DFT results

Calculations on the reaction chd* → cyclo[CH2CHCHCHCHCH]* + H* on Ru(0001) precovered with 4.9 C2H5 per nm² (1.02 nm² cell, chd: 1,3-cyclohexadiene) with r²SCAN+rVV10//rev-vdW-DF2 (remark: the same calculation in rev-vdW-DF2 missed its lab check on clean surfaces' barriers; the layer has a lower arrangement that the search missed; the layer rearranges into a higher form than its reference, and a lower one may exist; the search may have missed a lower arrangement of the layer; any barrier to entering the layer is left out) yield a TS energy vs. gas-phase reactant of -0.87 eV.